Task: estimate the r2SCAN result for trigonal Mg-Ni-In compound Mg3Ni4In2 (No. 164).
Answer: resistivity times mean free path along worst axis 12.4 ×10⁻¹⁶ Ω m²

Q: What does r2SCAN give for tetragonal La-Mg-In-Ga compound LaMg2InGa (No. 107)?
A: The resistivity times mean free path along worst axis is 37.9 ×10⁻¹⁶ Ω m².

Q: What does r2SCAN+rVV10 give for rhombohedral yttrium nitride Y2N (No. 166)?
A: The resistivity times mean free path along worst axis is 702 ×10⁻¹⁶ Ω m².

Task: estimate the r2SCAN result for tetragonal Mg-Ag-Ga compound MgAgGa14 (No. 123).
Answer: resistivity times mean free path along worst axis 10.7 ×10⁻¹⁶ Ω m²

Task: estimate the r2SCAN result for monoclinic Mg-Zn compound Mg5Zn4 (No. 12).
Answer: resistivity times mean free path along worst axis 16.2 ×10⁻¹⁶ Ω m²

Q: What does r2SCAN give for tetragonal Ba-Pt-Ag-Sn compound Ba2Pt4AgSn3 (No. 115)?
A: The resistivity times mean free path along worst axis is 34.1 ×10⁻¹⁶ Ω m².

Q: What does r2SCAN give for monoclinic Y-Ni-Ga compound Y4Ni4Ga (No. 12)?
A: The resistivity times mean free path along worst axis is 25.5 ×10⁻¹⁶ Ω m².

Task: estimate the r2SCAN result for tetragonal Ca-Mg-Ag compound Ca5Mg4Ag (No. 123).
Answer: resistivity times mean free path along worst axis 14.3 ×10⁻¹⁶ Ω m²

Q: What does r2SCAN give for tetragonal zirconium vanadium silicide ZrVSi (No. 129)?
A: The resistivity times mean free path along worst axis is 37.8 ×10⁻¹⁶ Ω m².

Task: estimate the r2SCAN result for trigonal barium strontium copper arsenide BaSrCu2As2 (No. 164).
Answer: resistivity times mean free path along worst axis 829 ×10⁻¹⁶ Ω m²

Task: estimate the r2SCAN result for monoclinic Fe-Pd-Ga compound FePd8Ga2 (No. 12).
Answer: resistivity times mean free path along worst axis 15.8 ×10⁻¹⁶ Ω m² and spin polarisation of current 46 %

Q: What does r2SCAN give for hexagonal Zr-Pd-Zn-Al compound Zr3Pd2ZnAl3 (No. 189)?
A: The resistivity times mean free path along worst axis is 21.2 ×10⁻¹⁶ Ω m².

Task: estimate the r2SCAN result for HfTiRh2 (Cmcm).
Answer: resistivity times mean free path along worst axis 12.9 ×10⁻¹⁶ Ω m²

Task: estimate the r2SCAN result for tetragonal Zr-Mn-Rh compound Zr2MnRh (No. 123).
Answer: resistivity times mean free path along worst axis 8.84 ×10⁻¹⁶ Ω m² and spin polarisation of current 31 %

Task: estimate the r2SCAN+rVV10 result for Sb3Se4 (C2/m).
Answer: resistivity times mean free path along worst axis 119 ×10⁻¹⁶ Ω m²

Q: What does r2SCAN give for tetragonal platinum copper germanide Pt4Cu3Ge (No. 139)?
A: The resistivity times mean free path along worst axis is 11.9 ×10⁻¹⁶ Ω m².

Q: What does r2SCAN+rVV10 give for hexagonal niobium molybdenum sulfide NbMoS4 (No. 187)?
A: The resistivity times mean free path along worst axis is 214 ×10⁻¹⁶ Ω m².

Task: estimate the r2SCAN+rVV10 result for monoclinic lanthanum tin oxide La3SnO (No. 12).
Answer: resistivity times mean free path along worst axis 31.4 ×10⁻¹⁶ Ω m²

Q: What does r2SCAN give for orthorhombic Y-Zn-Ga compound Y3Zn2Ga9 (No. 71)?
A: The resistivity times mean free path along worst axis is 23.3 ×10⁻¹⁶ Ω m².

Q: What does r2SCAN give for tetragonal Hf-Pt-Sn compound HfPt12Sn3 (No. 123)?
A: The resistivity times mean free path along worst axis is 51.9 ×10⁻¹⁶ Ω m².

Task: estimate the r2SCAN result for tetragonal Th-Au compound Th2Au (No. 140).
Answer: resistivity times mean free path along worst axis 14.7 ×10⁻¹⁶ Ω m²

Q: What does r2SCAN give for hexagonal scandium magnesium iridium germanide Sc3Mg3IrGe2 (No. 189)?
A: The resistivity times mean free path along worst axis is 26.1 ×10⁻¹⁶ Ω m².

Q: What does r2SCAN+rVV10 give for BaTaSe3 (P63/mmc)?
A: The resistivity times mean free path along worst axis is 73.9 ×10⁻¹⁶ Ω m².

Task: estimate the r2SCAN result for orthorhombic cerium nickel tin hydride CeNiSnH (No. 62).
Answer: resistivity times mean free path along worst axis 46.9 ×10⁻¹⁶ Ω m²

Task: estimate the r2SCAN result for tetragonal Th-Ga compound ThGa2 (No. 141).
Answer: resistivity times mean free path along worst axis 84.3 ×10⁻¹⁶ Ω m²

Q: What does r2SCAN give for Sr2Zn3Ge (Fmmm)?
A: The resistivity times mean free path along worst axis is 72.2 ×10⁻¹⁶ Ω m².

Q: What does r2SCAN give for hexagonal Y-V-Sn compound YV6Sn6 (No. 191)?
A: The resistivity times mean free path along worst axis is 55.5 ×10⁻¹⁶ Ω m².

Q: What does r2SCAN give for tetragonal Sc-Cu-Al compound Sc4CuAl3 (No. 123)?
A: The resistivity times mean free path along worst axis is 19.1 ×10⁻¹⁶ Ω m².

Q: What does r2SCAN give for hexagonal yttrium selenide Y8Se (No. 189)?
A: The resistivity times mean free path along worst axis is 65.3 ×10⁻¹⁶ Ω m² and the spin polarisation of current is 0.0 %.

Q: What does r2SCAN give for monoclinic Ca-Ir-In compound Ca8Ir2In (No. 5)?
A: The resistivity times mean free path along worst axis is 48.7 ×10⁻¹⁶ Ω m².

Task: estimate the r2SCAN result for rhombohedral scandium indium sulfide Sc2InS (No. 160).
Answer: resistivity times mean free path along worst axis 36.5 ×10⁻¹⁶ Ω m²

Q: What does r2SCAN give for BaIrIn6 (P4/mmm)?
A: The resistivity times mean free path along worst axis is 30.1 ×10⁻¹⁶ Ω m².